DFT results

Compound & System & Method & Remark & Shortest bond length Si-O [Å] & Longest bond length Si-O [Å] & Bond length Si-O (to the adsorbate) [Å] \\
\hline
amorphous SiO$_2$ with 4.1 Si-CH$_3$ groups/nm² & surface Si atom (bonded to 3 O, and to O of the adsorbate; 2.1 Å below the adsorbate-free surface's top heavy atom) beside reacted CO2 (turned into C2H3O2 (with CH3 from the slab, on Si)), at a coverage of 0.69/nm² & r2SCAN+rVV10 & one small patch, and a learned potential made the glass; other products may be lower & 1.59 & 1.64 & 1.65 \\